DFT results

We ran r2SCAN meta-GGA on a neutral platinum antisite on the germanium site (Pt_Ge) (site 2 of 3) in tetragonal MgY₂Pt₃Ge₄ [P-4m2] (30-atom cell, from the pure elements) and found that its formation energy E_f is 0.45 eV. When neutral fluorine in an interstitial position (Fᵢ) in ferroelectric LiNbO₃ (40-atom cell, from the pure elements) is calculated with DFT (PBEsol), the formation energy E_f is 0.20 eV. When the neutral platinum self-interstitial (Ptᵢ) in triclinic Pt₅B₂ [P-1] (28-atom cell, B-rich) is calculated with r2SCAN meta-GGA, the formation energy E_f is 2.08 eV. We ran HSE06 hybrid DFT on a neutral Se vacancy (next to 1 Be and 3 Zn) in Be2CdZn2Se5 [R3m] (40-atom cell, from the pure elements) (remark: doubtful: it includes the strain energy of another functional's geometry) and found that its formation energy E_f is 3.96 eV. We ran r2SCAN meta-GGA on the neutral nickel self-interstitial (Niᵢ) in rhombohedral Sc₄RhNi₂ [R-3m] (28-atom cell, from the pure elements) and found that its formation energy E_f is -1.04 eV. We ran MACE-MPA-0 (machine-learned potential) on a neutral tin antisite on the arsenic site (Sn_As) in tetragonal CdZnSn₂As₄ [I-4] (40-atom cell, from the pure elements) and found that its formation energy E_f is 0.72 eV. When a neutral tungsten monovacancy (V_W) (site 2 of 2) in trigonal Ta₂W₂S₃Se₅ [P3m1] (48-atom cell, from the pure elements) is calculated with HSE06 hybrid DFT (remark: doubtful: it includes the strain energy of another functional's geometry), the formation energy E_f is 5.86 eV. When a neutral tungsten monovacancy (V_W) (site 3 of 3) in rhombohedral Ta₂W₃S₉Se [R3m] (45-atom cell, from the pure elements) is calculated with r²SCAN+rVV10, the formation energy E_f is 5.63 eV. When neutral nitrogen in an interstitial position (Nᵢ) in tetragonal NbMoPt₁₄ [P4/mmm] (32-atom cell, from the pure elements) is calculated with HSE06 hybrid DFT (remark: doubtful: it includes the strain energy of another functional's geometry), the formation energy E_f is 2.29 eV. When neutral lithium in an interstitial position (Liᵢ) in monoclinic TeSe₂ [C2] (24-atom cell, Te-rich) is calculated with rVV10, the formation energy E_f is -0.63 eV. When a neutral antimony antisite on the iridium site (Sb_Ir) in tetragonal LaIrSbO [P4/nmm] (32-atom cell, from the pure elements) is calculated with r²SCAN-L (remark: doubtful: it includes the strain energy of another functional's geometry), the formation energy E_f is 2.29 eV. When a neutral zinc monovacancy (V_Zn) (site 4 of 4) in monoclinic HgZn₄S₄Se [Cm] (30-atom cell, from the pure elements) is calculated with DFT (PBEsol), the formation energy E_f is 3.85 eV.